C5H4N4S [Ibam, no. 72] / r²SCAN+rVV10 / DOS effective mass m_d* of the conduction band 3.1 m₀ / effective conduction band density of states (300 K) 1.4e+20 cm^-3 / ΔE to next CB 0.27 eV / effective hole mass 15 m₀ / effective hole mass for density of states calculations 12 m₀ / effective density of states at the valence band edge at room temperature 1e+21 cm^-3
C2H8Cl3MnN [P21/c, no. 14] / r²SCAN+rVV10 / DOS effective mass m_d* of the conduction band 19 m₀ / effective conduction band density of states (300 K) 2.1e+21 cm^-3 / energy offset of the next same-spin conduction band 0.00 eV / effective hole mass 23 m₀ / effective hole mass for density of states calculations 13 m₀ / effective density of states at the valence band edge at room temperature 1.2e+21 cm^-3
Rb4GeSe4 [P42/nmc, no. 137] / r²SCAN+rVV10 / DOS effective mass m_d* of the conduction band 0.44 m₀ / effective conduction band density of states (300 K) 7.3e+18 cm^-3 / ΔE to next CB 0.13 eV / effective hole mass 7.0 m₀ / effective hole mass for density of states calculations 8.5 m₀ / effective density of states at the valence band edge at room temperature 6.2e+20 cm^-3
ZnDyPO [R-3m, no. 166] / DFT-r2SCAN / DOS effective mass m_d* of the conduction band 1.6 m₀ / effective conduction band density of states (300 K) 5.2e+19 cm^-3 / ΔE to next CB 0.46 eV / effective hole mass 0.48 m₀ / effective hole mass for density of states calculations 1.3 m₀ / effective density of states at the valence band edge at room temperature 3.7e+19 cm^-3